{"compound": "monoclinic hafnium oxide", "space_group": "P21/c", "system": "lanthanum replacing hafnium neighboring zirconium replacing hafnium, total spin moment of 3 μB in the +2 charge state and 2 μB in the +1 charge state", "method": "DD-r2SCAN", "remark": "from an extrapolated curve; such values missed their lab check", "relaxation energy (charge +2, from the geometry of charge +1) [eV]": 1.10, "Huang Rhys factor (charge +2, from the geometry of charge +1)": 35}
{"compound": "alpha-quartz silica", "system": "zirconium replacing silicon neighboring a hydrogen interstitial defect, N↑ − N↓ equivalent to 1 μB at q = 0 and 0 μB at q = -1, higher-lying local minimum at q = 0", "method": "r²SCAN", "remark": "one charge is never the lowest (negative U); such values missed their lab check", "relaxation energy (charge 0, from the geometry of charge -1) [eV]": 1.93, "relaxation energy (charge -1, from the geometry of charge 0) [eV]": 2.84}
{"compound": "boron nitride", "space_group": "F-43m", "system": "silicon replacing boron, total spin moment of 1 μB in the 0 charge state and 0 μB in the -1 charge state", "method": "HISS", "remark": "one charge is never the lowest (negative U); from an extrapolated curve; such values missed their lab check", "relaxation energy (charge -1, from the geometry of charge 0) [eV]": 2.13, "Huang Rhys factor (charge -1, from the geometry of charge 0)": 22}
{"compound": "disilicon dinitride oxide", "space_group": "Cmc21", "system": "nickel replacing silicon, total spin moment of 5 μB in the +1 charge state and 4 μB in the 0 charge state", "method": "r²SCAN", "remark": "the spin is unsure; one charge would lose its carrier to a band; from an extrapolated curve; such values missed their lab check", "relaxation energy (charge +1, from the geometry of charge 0) [eV]": 0.45, "Huang Rhys factor (charge +1, from the geometry of charge 0)": 6.9}